Computed values

Re₃H in R-3c, #167, gap: HSE06, wavelength: 365, period: 100, width: 30, height: 150 by Meep, on r2SCAN => wire-grid extinction ratio (ER) at λ = 365 nm 49.0 dB, transmission of the wire grid at 365 nm 57 %
CaTa₄O₁₁ in P6₃22, #182 by DFT-r2SCAN => E_f -3.22 eV/atom
LiNb₂O₄ in P-3m1, #164 by r2SCAN, from the Fermi surface => mean plasma energy ħω_p 2.71 eV
Sr₄Cu₂O₇ in P4/mbm, #127 by r2SCAN+U => computed minimum direct band gap 1.34 eV
Ag₃Ge₂Si₃P₆ in I-43m, #217, temperature: 900, bands: hse06, carriers: electrons, doping: 19 by perturbation theory (r2SCAN) => electronic contribution to the dielectric constant as entered in AMSET 16.3
KNaSb₂Se₂S₂ in P1, #1 by r2SCAN+rVV10 => mean atomic volume 28.7 Å3/atom
ScSiSe3 in P-31m by r2SCAN+rVV10 => computed minimum direct band gap 1.40 eV
Rb2PtAs2 in Cmcm by r2SCAN+rVV10 => mean atomic volume 28.9 Å3/atom
YZn3 in Pnma, (001) surface by DFT-r2SCAN => work function 3.21 eV
LaNi3O6 in C2/m by r2SCAN+U => density 5.59 g/cm³, ΔE vs. competing phases 88 meV/atom
WPt₃ in P6₃/mmc, #194 by r2SCAN, quasi-harmonic to first order => mean linear thermal expansion coefficient at 300 K from r2SCAN 7.8 10⁻⁶/K, r2SCAN average linear TEC in the range 300–1000 K 8.0 10⁻⁶/K, r2SCAN Grüneisen parameter γ at 300 K 2.59, thermal pressure coefficient αK_T at 300 K calculated with r²SCAN 6.90 MPa/K
LaHfN₂ in Fd-3m, #227 by DFT-r2SCAN => lowest of the three principal plasma energies 4.75 eV, second-highest principal plasma energy divided by the highest 1, solar absorptivity of a planar surface 41 %, daylight transmittance at a film thickness of 10 nm 87 %, plasmonic quality factor −ε_1/ε_2 at 633 nm 1.65, optical reflectance for 633 nm light 62 %